Computed values

SrZrO2Se (space group P4/mmm), on the lattice of SrZrO2S; GGA-PBEsol (remark: without LO-TO splitting); top zone-centre optical mode 452 cm-1
orthorhombic Ni2Pd3Co3 (space group Pmm2); PET-OMat-S (machine-learned potential) (remark: without LO-TO splitting); top zone-centre optical mode 236 cm-1
B2 AgMg, under biaxial strain of +1.5% in the (111) plane, other dimensions fixed; SevenNet-0 (machine-learned potential) (remark: without LO-TO splitting); top zone-centre optical mode 171 cm-1
monoclinic Al2GaIn2P5 (space group Cm); GFN1-xTB (tight binding) (remark: without LO-TO splitting); top zone-centre optical mode 397 cm-1